Computed values

formula; system; method; remark; leading-edge position of the O K-edge XAS at σ_abs = 0.25 Mb [eV]; centre of gravity of the oxygen K-edge X-ray absorption spectrum over 528–548 eV [eV]; O K-edge XAS peak position (only peak) [eV]
amorphous InGaZnO4 with a low mass density of 5.24 g cm⁻³; "O atom (of a hydroxyl; neighbours Zn at 2.20 Å (which has 4 O), In at 2.21 Å (5 O), In at 2.26 Å (5 O); H at 0.975 Å; 0.97 Å from the defect) at interstitial H (charge +1; as a hydroxyl; nearest metals Zn at 2.6 Å, In at 2.6 Å, In at 2.7 Å, Zn at 2.9 Å and Zn at 3.1 Å), broadening = 1 eV, energy calibrated to expt. ZnO peak"; LAK with a full core hole on r2SCAN geometries; "such values missed their lab check; a learned potential made the glass"; 533.49; 538.86; 535.5